Calculated properties

Within r²SCAN+rVV10, for the best-conducting or the mean polarisation, ZnBN [R-3m] is found to have a photon energy at which the interband ε2 reaches 1 for the best-conducting or the mean polarization of 0.36 eV and a lowest plasmon resonance energy (max-conductivity or avg. polarization) of 1.86 eV.
Within PBEsol, for the best-conducting or the mean polarisation, Au3Cs [R-3m] (wavelength: 633, thickness: 10) is found to have a photon energy at which the interband ε2 reaches 1 for the best-conducting or the mean polarization of 1.33 eV.
Within r²SCAN+rVV10, for the best-conducting or the mean polarisation, Cs4BrF2 [R-3m] is found to have a photon energy at which the interband ε2 reaches 1 for the best-conducting or the mean polarization of 6.69 eV and a lowest plasmon resonance energy (max-conductivity or avg. polarization) of 1.11 eV.
Within r²SCAN+rVV10, for the best-conducting or the mean polarisation, LiTe [Cmcm] is found to have a photon energy at which the interband ε2 reaches 1 for the best-conducting or the mean polarization of 0.83 eV and a lowest plasmon resonance energy (max-conductivity or avg. polarization) of 3.75 eV.
Within r²SCAN+rVV10, for the best-conducting or the mean polarisation, Y2SbI2 [P-3m1] is found to have a photon energy at which the interband ε2 reaches 1 for the best-conducting or the mean polarization of 1.54 eV and a lowest plasmon resonance energy (max-conductivity or avg. polarization) of 1.32 eV.
K4H2Cl [R-3m] was studied in r²SCAN+rVV10, for the best-conducting or the mean polarisation, where its photon energy at which the interband ε2 reaches 1 for the best-conducting or the mean polarization equals 4.54 eV and its lowest plasmon resonance energy (max-conductivity or avg. polarization) equals 1.38 eV.
LuRbI3 [P6_3/mmc] was studied in r²SCAN+rVV10, for the best-conducting or the mean polarisation, where its photon energy at which the interband ε2 reaches 1 for the best-conducting or the mean polarization equals 0.51 eV and its lowest plasmon resonance energy (max-conductivity or avg. polarization) equals 1.69 eV.
Within r²SCAN, for the best-conducting or the mean polarisation, Hg3AsF6 [Immm] is found to have a photon energy at which the interband ε2 reaches 1 for the best-conducting or the mean polarization of 7.34 eV and a lowest plasmon resonance energy (max-conductivity or avg. polarization) of 4.27 eV.
Within r²SCAN, for the best-conducting or the mean polarisation, NbSbS2 [P-6m2] is found to have a photon energy at which the interband ε2 reaches 1 for the best-conducting or the mean polarization of 0.68 eV.
Within r²SCAN+D3, for the best-conducting or the mean polarisation, Ba2N [R-3m] is found to have a photon energy at which the interband ε2 reaches 1 for the best-conducting or the mean polarization of 0.34 eV.
Bi2SrKO6 [I-42m] was studied in r²SCAN, for the best-conducting or the mean polarisation, where its photon energy at which the interband ε2 reaches 1 for the best-conducting or the mean polarization equals 1.98 eV and its lowest plasmon resonance energy (max-conductivity or avg. polarization) equals 1.60 eV.
ε-TiO was studied in r²SCAN+rVV10, for the best-conducting or the mean polarisation, where its photon energy at which the interband ε2 reaches 1 for the best-conducting or the mean polarization equals 0.58 eV and its lowest plasmon resonance energy (max-conductivity or avg. polarization) equals 5.47 eV.
Within r²SCAN+rVV10, for the best-conducting or the mean polarisation, Na2CN [R3m] is found to have a photon energy at which the interband ε2 reaches 1 for the best-conducting or the mean polarization of 1.14 eV and a lowest plasmon resonance energy (max-conductivity or avg. polarization) of 3.09 eV.
Zn2PbS2 [P3m1] (wavelength: 555, thickness: 200) was studied in PBEsol, for the best-conducting or the mean polarisation, where its photon energy at which the interband ε2 reaches 1 for the best-conducting or the mean polarization equals 0.31 eV.
Within r²SCAN+rVV10, for the best-conducting or the mean polarisation, HfNaSe2 [R-3m] is found to have a photon energy at which the interband ε2 reaches 1 for the best-conducting or the mean polarization of 2.34 eV and a lowest plasmon resonance energy (max-conductivity or avg. polarization) of 1.73 eV.
Within r²SCAN+rVV10, for the best-conducting or the mean polarisation, HgAg5SbO6 [P-31c] is found to have a photon energy at which the interband ε2 reaches 1 for the best-conducting or the mean polarization of 1.12 eV.